formula  symmetry  functional  bulk modulus B [GPa]
chalcopyrite MgSnP2  -  GGA-PBEsol  61
MnP-type IrSi  Pnma, #62  GGA-PBEsol  237
MgAg2Sn  P4/mmm  GGA-PBEsol  80
K2CaZnSTe2  Cm, #8  PET-OMat-S (machine-learned potential)  18
Zn7S2Se2Te3  R3m, #160  GGA-PBEsol  60
NaLaIn2Br6  R3, #146  PET-OMAD-S (machine-learned potential)  19
KRb3Cl4F4  Amm2  PET-MAD-S 1.6 (machine-learned potential)  24
Ta2NbCN2  Imm2, #44  SevenNet-0 (machine-learned potential)  255